According to PBEsol, a tetragonal GaSe2Tl(100) slab in I4/mcm (11.9 Å film) has an electron affinity of 4.98 eV.